First-principles data

At the DFT (r2SCAN) level, LiAg2SbSe4 [I-42m] shows a B0 of 36 GPa.
At the DFT (r2SCAN) level, TaSrH7 [P21/m] (pressurized to 9 GPa) (remark: doubtful: two programs disagree under PBEsol) shows an average electron effective mass of 2.04 m_e.
At the TPSS level, Al2PtTi [P4/mmm] shows a V/N of 15.2 Å^3/atom.
At the r2SCAN+SOC level, ordered Mg0.5Zn1.5La [P4/mmm] (sheared by +3% between the [110] and [001] axes) shows a N(E) within ~0.2 eV of EF of 0.761 states/eV per atom, an E(ε) − E(0) of 1.951 meV atom⁻¹ and a tangential stress of 0.909 GPa.
According to DFT (PBEsol), BeSe [P63/mmc] (at 2 GPa) has an average electron effective mass of 0.41 m_e.
According to DFT (PBEsol), CuFe4Sc5 [P4/mmm] has a V/N of 15.1 Å^3/atom.
According to DFT (r2SCAN), Ta2Sr2O7 [Cmc21] (-0.75% axial strain in the [010] direction) has an E(ε) − E(0) of 0.418 meV atom⁻¹ and a σ (uniaxial, tension positive) of -1.040 GPa.
According to MACE-MPA-0 (machine-learned potential), La3Ni4Ga2 [C2/m] (+0.8% biaxial strain in the (100) plane) has an E(ε) − E(0) of 0.761 meV atom⁻¹ and an avg. in-plane stress (+ = tension) of 0.774 GPa.